Simulation summary

| crystal | space group | system | functional | remark | result |
|---|---|---|---|---|---|
| indium arsenide | F-43m | Shockley partial of 90° character, Burgers vector 1/6⟨112⟩, line along ⟨110⟩, glide plane (111), core structure: glide set, with the single-period reconstruction, dipole array with cores 21 Å apart | HSE06 on r²SCAN geometries | the same calculation in r2SCAN missed its lab check; a filled level lies in the conduction band, which a lone core would probably empty; an electronic state is unsure | core energy above that of the lowest structure in r2SCAN (mean of the As and In cores) 0.029 eV/Å |
| indium nitride | P6₃mc | threading screw dislocation (TSD), Burgers vector [0001], line along [0001], core structure: double 6 ring, with its middle columns unbonded, dipole array with cores 21 Å apart | LAK on r²SCAN geometries | the same calculation in r2SCAN missed its lab check; the cell has little or no gap, so it may not be converged | core energy above that of the lowest structure in r2SCAN 0.414 eV/Å |
| CdTe | F-43m | perfect 60° dislocation, Burgers vector 1/2⟨110⟩, line along ⟨110⟩, glide plane (111), core structure: glide set, with a 5/7 ring and a single period, dipole array with cores 22 Å apart | HSE06 on r²SCAN geometries | the same calculation in r2SCAN missed its lab check; depends a little on where the elastic correction puts the line; the structures' cores lie at unlike spacings | core energy above that of the lowest structure in r2SCAN (mean of the Cd and Te cores) 0.040 eV/Å |
| gallium arsenide | F-43m | vacancy-type Frank partial dislocation, Burgers vector 1/3⟨111⟩, line along ⟨110⟩, fault plane (111), core structure: 5/7 ring, with every atom fourfold, dipole array with cores 17 Å apart | HSE06 on r²SCAN geometries | the same calculation in r2SCAN missed its lab check; the cell has little or no gap, so it may not be converged | core energy above that of the lowest structure in r2SCAN (mean of the As and Ga cores) 0.224 eV/Å |
| aluminum antimonide | F-43m | perfect 0° (screw) dislocation, Burgers vector 1/2⟨110⟩, line along ⟨110⟩, core structure: shuffle set, in the middle of a six-membered ring, dipole array with cores 21 Å apart | dielectric-dependent r²SCAN hybrid on r²SCAN geometries | the same calculation in r2SCAN missed its lab check; the lowest core is split in two, so its energy depends on the cell | core energy above that of the lowest structure in r2SCAN 0.064 eV/Å |
| boron phosphide | F-43m | positive Frank partial dislocation, Burgers vector 1/3⟨111⟩, line along ⟨110⟩, fault plane (111), core structure: 5/7 ring, with every atom fourfold, dipole array with cores 16 Å apart | DFT-r2SCAN | this method missed its lab check; the cell has little or no gap, so it may not be converged | core energy above that of the lowest structure in r2SCAN (mean of the B and P cores) 0.030 eV/Å |